amorphous Hf46Al44La5Si5 oxynitride with 5% N | r2SCAN+rVV10 (remark: a learned potential made the glass) | harmonic heat capacity at 500 K 0.451 kJ/(kg K) | harmonic heat capacity at 600 K 0.470 kJ/(kg K)
amorphous Si–Ca–P–O (25.6 at.% Si, 7.8 at.% Ca, 2.1 at.% P and 64.4 at.% O) | r2SCAN+rVV10 (remark: a learned potential made the glass) | mass density 2.507 g/cm³ | Young's modulus 61.077 GPa | average number of nearest neighbors per cation 4.389 | mean bond distance 1.840 Å | energy of formation -3.023 eV/atom
amorphous In–Ga–Zn–Al–O (20.4 at.% In, 14.3 at.% Ga, 3.7 at.% Zn, 2.4 at.% Al and 59.3 at.% O) | r2SCAN+rVV10 (remark: a learned potential made the glass; this method failed its lab check; its conductivities tend to be low) | Allen-Feldman thermal conductivity at 600 K 0.837 W/(m K)
amorphous Al–B–Si–O (27.9 at.% Al, 7.9 at.% B, 3.5 at.% Si and 60.7 at.% O) | r²SCAN (remark: a learned potential made the glass) | static dielectric constant ε0 6.944
amorphous AsSbSe (atomic ratio As:Sb:Se = 19:42:39) | r2SCAN+rVV10 (remark: a learned potential made the glass) | harmonic heat capacity at 500 K 0.256 kJ/(kg K) | harmonic heat capacity at 600 K 0.257 kJ/(kg K)
amorphous La–Hf–O–N (23.8 at.% La, 14.6 at.% Hf, 55.5 at.% O and 6.2 at.% N) | r2SCAN+rVV10 (remark: a learned potential made the glass) | κ_min (Cahill-Pohl, 300 K) 0.72 W/(m K) | Cahill–Pohl κ_min in the high-temperature limit 0.77 W/(m K) | longitudinal sound velocity vl 4.27 km/s | transverse sound velocity 2.19 km/s
Fe$_{55}$B$_{20}$Co$_{20}$Ta$_5$ metallic glass | r²SCAN (remark: a learned potential made the glass; this method failed its lab check) | phononic thermal conductivity kph at room temperature 0.82 W/(m K)
amorphous Al–Hf–O–N (23.3 at.% Al, 18.3 at.% Hf, 32.1 at.% O and 26.3 at.% N) | r2SCAN+rVV10 (remark: a learned potential made the glass; this method failed its lab check; its conductivities tend to be low) | Allen-Feldman thermal conductivity at 100 K 0.349 W/(m K) | Allen-Feldman thermal conductivity at 150 K 0.522 W/(m K) | Allen-Feldman thermal conductivity at 200 K 0.663 W/(m K) | Allen-Feldman thermal conductivity at 250 K 0.772 W/(m K) | Allen-Feldman thermal conductivity at 400 K 0.960 W/(m K) | Allen-Feldman thermal conductivity at 500 K 1.02 W/(m K)